Zn-Ti codoped zincblende AlN with 16.7% and 16.7% of the cations replaced, respectively, fully relaxed Al32Zn8Ti8N48 supercell, one special quasi-random structure; DFT (LDA) (remark: not checked against measurements); lattice parameter a 4.402 Å